DFT results

According to DFT-r2SCAN, Se-substituted 3C-SiC (F-43m) at a doping level of 1.5×10²¹ atoms/cm³ (3.12% of Si lattice positions) (periodic array of neutral dopants, at the undoped r2SCAN lattice, site symmetry -43m, no spin-orbit coupling) (remark: the same calculation in HSE06 missed its lab check; another form is close in energy, and other methods may prefer it) has a calculated Δ(E<sub>C</sub> − E<sub>V</sub>) on doping for the host-like band edges of -0.070 eV.

According to DFT-r2SCAN, P-4m2 GaAlAs<sub>2</sub> with 3.4×10²⁰ C atoms/cm³ occupying 3.12% of the Ga positions (ordered alloy, periodic array of neutral dopants, at the undoped r2SCAN lattice, no spin-orbit coupling) (remark: not checked against measurements) has a calculated Δ(E<sub>C</sub> − E<sub>V</sub>) on doping for the host-like band edges of 0.030 eV.

According to DFT-r2SCAN, F-43m AlSb with [Te_Sb] = 1.1×10²¹ cm⁻³ (6.25% of Sb sites) (periodic array of neutral dopants, at the undoped r2SCAN+rVV10 lattice, no spin-orbit coupling) (remark: the same calculation in HSE06 missed its lab check) has a calculated Δ(E<sub>C</sub> − E<sub>V</sub>) on doping for the host-like band edges of 0.017 eV.

At the TASK on r2SCAN geometries level, GaP (F-43m) with Ge replacing 3.12% of the P atoms (7.7×10²⁰ cm⁻³) (periodic array of neutral dopants, at the undoped r2SCAN lattice, no spin-orbit coupling) (remark: the same calculation in HSE06 missed its lab check) shows a calculated Δ(E<sub>C</sub> − E<sub>V</sub>) on doping for the host-like band edges of -0.167 eV.

According to LAK on r2SCAN geometries, diamond (Fd-3m) with Sb on 3.12% of the C sites (5.5×10²¹ cm⁻³) (periodic array of neutral dopants, at the undoped r2SCAN lattice, no spin-orbit coupling) (remark: the same calculation in HSE06 missed its lab check) has a calculated Δ(E<sub>C</sub> − E<sub>V</sub>) on doping for the host-like band edges of -0.610 eV.

According to TASK on r2SCAN geometries, InN (space group P6_3mc) doped with 8.9×10²⁰ cm⁻³ of Se replacing 2.78% of the N atoms (periodic array of neutral dopants, at the undoped r2SCAN lattice, no spin-orbit coupling) (remark: the same calculation in HSE06 missed its lab check) has a calculated Δ(E<sub>C</sub> − E<sub>V</sub>) on doping for the host-like band edges of -0.002 eV.

At the LAK on r2SCAN geometries level, rutile GeO<sub>2</sub> (P42/mnm) doped with Ta on 2.08% of the Ge sites (7.5×10²⁰ cm⁻³) (periodic array of neutral dopants, at the undoped r2SCAN lattice, no spin-orbit coupling) (remark: the same calculation in HSE06 missed its lab check; dopant states pin the Fermi level, so the carrier count is an estimate) shows a calculated Δ(E<sub>C</sub> − E<sub>V</sub>) on doping for the host-like band edges of 0.098 eV.

According to LAK on r2SCAN geometries, InAs (F-43m) with N on 1.56% of the As sites (2.8×10²⁰ cm⁻³) (periodic array of neutral dopants, at the undoped r2SCAN+rVV10 lattice, no spin-orbit coupling) (remark: the same calculation in HSE06 missed its lab check) has a calculated Δ(E<sub>C</sub> − E<sub>V</sub>) on doping for the host-like band edges of -0.212 eV.

At the LAK on r2SCAN geometries level, cubic ZnS (F-43m) with Br on 3.12% of the S sites (8.0×10²⁰ cm⁻³) (periodic array of neutral dopants, at the undoped r2SCAN lattice, no spin-orbit coupling) (remark: the same calculation in HSE06 missed its lab check) shows a calculated Δ(E<sub>C</sub> − E<sub>V</sub>) on doping for the host-like band edges of -0.005 eV.